[WC] CoPtNi, (001) film, about 13 Å thick ({0001} on the underlying hexagonal axes), with Au for the outermost Pt: density of states within about 0.2 eV of the Fermi level = 1.309 states/eV per atom, spin polarisation near the Fermi level = -71.26 %, largest spin moment on one atom = 1.884 μB
[optB88-vdW] ZrCuSiAs (space group No. 129), (100) surface, 3.6 Å slab: calculated band gap = 0.00 eV
[rev-vdW-DF2] TaNb₂N₃ (space group No. 38) (remark: doubtful): density of states within about 0.2 eV of the Fermi level = 0.077 states/eV per atom
[MS2] CoNiSi₂ (space group No. 25): density of states within about 0.4 eV of the Fermi level = 0.255 states/eV per atom, spin polarisation near the Fermi level = -23.48 %, largest spin moment on one atom = 0.515 μB
[B3LYP] LaY2LuO6 (space group P3m1), Sn substituting for Lu, 1 in 4 (remark: doubtful): calculated widest gap near the Fermi level = 2.090 eV, net spin moment of the cell = 1 μB, largest spin moment on one atom = 0.364 μB
[PBEsol] Mg4ZnO5 (space group C2/m): volume = 9.4 Å³ per atom
[LDA] Ga2AsBi (space group R3m), (11-20) surface, 4.2 Å film: ionization potential = 4.97 eV
[PBE] SnSi5C2 (space group Cm), (010) surface, 8.9 Å film: work function = 4.73 eV